r2SCAN + spin-orbit coupling run on Sr2PtTiO6 (I4/m), CB electrons (remark: The undoped crystal's own electrons and holes change the coefficient by 10 μV/K or more up to 10¹⁸ per cm³ at 900 K, and the second set's often at heavier doping and lower temperature too. Those values hang on the gap, and on giving electrons and holes the same relaxation time. r2SCAN usually makes a gap too narrow. HSE06 gives these bands a gap of 2.48 eV) finished: thermopower at 900 K for a doping level of 1e+18 cm⁻³ = -688 μV/K, thermopower at 900 K for a doping level of 1e+19 cm⁻³ = -503 μV/K, thermopower at 900 K for a doping level of 1e+20 cm⁻³ = -308 μV/K, thermopower at 900 K for a doping level of 1e+21 cm⁻³ = -132 μV/K
r2SCAN+rVV10 run on tungsten tetrabromide oxide (I4), at 600 K finished: median heat-carrier speed in the least thermally conductive direction = 1.0 km s⁻¹, median lifetime of heat-carrying phonons along the direction of lowest thermal conductivity = 4.2 ps
r²SCAN run on Cu3MoS4 (P-43m) finished: 1D u_rms(Cu) at 0 K = 0.053 angstrom, 1D u_rms(Mo) at 0 K = 0.037 angstrom, 1D u_rms(S) at 0 K = 0.052 angstrom
r2SCAN + spin-orbit coupling run on beta-tellurium(I) iodide (C2/m) (remark: The undoped crystal's own electrons and holes change the coefficient by 10 μV/K or more up to 10¹⁸ per cm³ at 600 K and up to 10¹⁹ at 900 K, and the second set's often at heavier doping and lower temperature too. Those values, of which some even have their sign reversed, hang on the gap, and on giving electrons and holes the same relaxation time. r2SCAN usually makes a gap too narrow. HSE06 gives these bands a gap of 1.11 eV) finished: intrinsic carrier concentration ni at T = 600 K = 1e+17 cm^-3, intrinsic carrier concentration ni at T = 900 K = 2.2e+18 cm^-3
r2SCAN+rVV10 run on La3ZrSb5 (P63/mcm) finished: rms displacement of La along c at 298 K = 0.086 angstrom, 298 K rms displacement ⟨u_⊥c²⟩^(1/2) of lanthanum atoms = 0.092 angstrom, rms displacement of Zr along c at 298 K = 0.077 angstrom, 298 K rms displacement ⟨u_⊥c²⟩^(1/2) of zirconium atoms = 0.080 angstrom, rms displacement of Sb along c at 298 K = 0.091 angstrom, 298 K rms displacement ⟨u_⊥c²⟩^(1/2) of antimony atoms = 0.087 angstrom
r²SCAN run on Sr2YCu2GaO7 (Ima2) finished: magnetic moment per atom = 0.00 μB/atom
r2SCAN+U run on Mg14FeCrO16 (Pmmm) (remark: has imaginary modes; without LO-TO splitting) finished: maximum zone-center phonon frequency (no LO-TO splitting) = 642 1/cm
r²SCAN run on A15 Nb3Si finished: phonon energy at which the cumulative resistivity at 77 K reaches 50% of its total = 15 meV